{"compound": "B solute at the bcc W Σ17(530)[001] STGB", "system": "interstitial solute, areal density 1.14 nm⁻²", "method": "r²SCAN + Landauer transport", "remark": "this method missed its lab check on pure metals' clean boundaries; may not be converged", "solute-induced increase in specific grain boundary resistance [fΩ m²]": -0.15, "RA product [fΩ m²]": 1.40, "mean reflection coefficient for electrons [%]": 53.9, "Landauer conductance divided by cross-sectional area [×10¹⁵ S/m²]": 0.3864}
{"compound": "Mn at the Σ5 (001) twist grain boundary in fcc Ir", "system": "substituting for Ir, 2.71 solute atoms per nm²", "method": "r²SCAN + Landauer transport", "remark": "this method missed its lab check on pure metals' clean boundaries; what a magnetic solute adds depends strongly on the functional; may not be converged", "solute-induced increase in specific grain boundary resistance [fΩ m²]": 0.164, "RA product [fΩ m²]": 0.768, "mean reflection coefficient for electrons [%]": 60.9, "Landauer conductance divided by cross-sectional area [×10¹⁵ S/m²]": 0.7926}